Calculations on the (11-20) surface of NaLiBe2As2 [P-3m1] (5.7 Å film) with sX-LDA yield a calculated lowest direct bandgap of 1.762 eV.
With GGA-PBEsol, we obtain for a (100)-oriented Cs2TlSb surface [Imm2] (9.2 Å thin film) a calculated lowest direct bandgap of 0.772 eV.